Simulation summary

Within DFT (PBEsol), a (110) slab of α-Fe (9.9 Å film) is found to have an average nearest-neighbor distance of 2.419 Å, a slab thickness between the outermost nuclei of 7.894 Å and a shortest interatomic contact of 2.418 Å.

Within DFT (PBE), a (0001) slab of heazlewoodite (Ni3S2) (7.1 Å film) is found to have a work function φ of 5.29 eV.